Calculated properties

RbGeH (space group No. 11) | AFQMC on cohesion (against r2SCAN) | ΔE_coh (AFQMC − DFT): 0.03 eV per atom
InAlN2 (space group No. 26) | AFQMC on cohesion (against r2SCAN) | ΔE_coh (AFQMC − DFT): 0.08 eV per atom
CsLiMgS2 (space group I-4m2) | AFQMC on cohesion (against r2SCAN) | ΔE_coh (AFQMC − DFT): 0.06 eV per atom
Mg2ZnN2 (space group I4/mmm) | AFQMC on cohesion (against r2SCAN) | ΔE_coh (AFQMC − DFT): -0.10 eV per atom
anti-Ruddlesden-Popper Ba4Sb2O (space group I4/mmm) | AFQMC on cohesion (against r2SCAN) | ΔE_coh (AFQMC − DFT): -0.08 eV per atom
BaMg2O3 (space group C2/m) | AFQMC on cohesion (against r2SCAN) | ΔE_coh (AFQMC − DFT): -0.08 eV per atom
ZrSi2O6 (space group C2/c) | AFQMC on cohesion (against r2SCAN) | ΔE_coh (AFQMC − DFT): 0.03 eV per atom
Ga2SbP (space group No. 122) | AFQMC on cohesion (against r2SCAN) | ΔE_coh (AFQMC − DFT): 0.15 eV per atom
Ni2In-type Rb2S | AFQMC on cohesion (against r2SCAN) | ΔE_coh (AFQMC − DFT): 0.04 eV per atom
rutile ZnF2 (space group No. 136) | AFQMC on cohesion (against r2SCAN) | ΔE_coh (AFQMC − DFT): -0.02 eV per atom
Al2SiTe (space group I-42d) | AFQMC on cohesion (against r2SCAN) | ΔE_coh (AFQMC − DFT): 0.06 eV per atom
Ca2MgO3 (space group P-3m1) | AFQMC on cohesion (against r2SCAN) | ΔE_coh (AFQMC − DFT): -0.15 eV per atom
AuPO4 (space group No. 15) | AFQMC on cohesion (against r2SCAN) | ΔE_coh (AFQMC − DFT): -0.10 eV per atom
defect chalcopyrite HgGa2Se4 (space group No. 82) | AFQMC on cohesion (against r2SCAN+rVV10) | ΔE_coh (AFQMC − DFT): -0.09 eV per atom
TlSbTe2 (space group No. 166) | AFQMC on cohesion (against r2SCAN) | ΔE_coh (AFQMC − DFT): 0.18 eV per atom
Al2SbAs (space group No. 122) | AFQMC on cohesion (against r2SCAN+rVV10) | ΔE_coh (AFQMC − DFT): -0.07 eV per atom
CaGeF6 (space group No. 148) | AFQMC on cohesion (against r2SCAN) | ΔE_coh (AFQMC − DFT): -0.08 eV per atom
α-GeTe | AFQMC on cohesion (against r2SCAN+rVV10) | ΔE_coh (AFQMC − DFT): -0.12 eV per atom
ZnAlPSe (space group No. 160) | AFQMC on cohesion (against r2SCAN) | ΔE_coh (AFQMC − DFT): 0.06 eV per atom
RbLiZn3O4 (space group No. 8) | AFQMC on cohesion (against r2SCAN) | ΔE_coh (AFQMC − DFT): -0.01 eV per atom
NaSrTeF (space group No. 129) | AFQMC on cohesion (against r2SCAN+rVV10) | ΔE_coh (AFQMC − DFT): -0.17 eV per atom
MgB4 (space group No. 62) | AFQMC on cohesion (against r2SCAN) | ΔE_coh (AFQMC − DFT): -0.22 eV per atom
BiAl(BO3)2 (space group No. 148) | AFQMC on cohesion (against r2SCAN) | ΔE_coh (AFQMC − DFT): -0.01 eV per atom
β-SnS (space group Cmcm) | AFQMC on cohesion (against r2SCAN+rVV10) | ΔE_coh (AFQMC − DFT): -0.04 eV per atom
Cs2GeCl6 (space group No. 225) | AFQMC on cohesion (against r2SCAN+rVV10) | ΔE_coh (AFQMC − DFT): -0.02 eV per atom
KTlS (space group No. 11) | AFQMC on cohesion (against r2SCAN+rVV10) | ΔE_coh (AFQMC − DFT): -0.09 eV per atom
Li2BaGeSe4 (space group No. 121) | AFQMC on cohesion (against r2SCAN+rVV10) | ΔE_coh (AFQMC − DFT): -0.08 eV per atom
3R-AgInO2 | AFQMC on cohesion (against r2SCAN+rVV10) | ΔE_coh (AFQMC − DFT): -0.16 eV per atom
MgGaAlTe4 (space group No. 82) | AFQMC on cohesion (against r2SCAN+rVV10) | ΔE_coh (AFQMC − DFT): -0.12 eV per atom
ScB3O6 (space group No. 5) | AFQMC on cohesion (against r2SCAN) | ΔE_coh (AFQMC − DFT): -0.09 eV per atom
BiCl3 (space group No. 160) | AFQMC on cohesion (against r2SCAN+rVV10) | ΔE_coh (AFQMC − DFT): -0.05 eV per atom
ZnBeGe2N4 (space group No. 82) | AFQMC on cohesion (against r2SCAN) | ΔE_coh (AFQMC − DFT): 0.04 eV per atom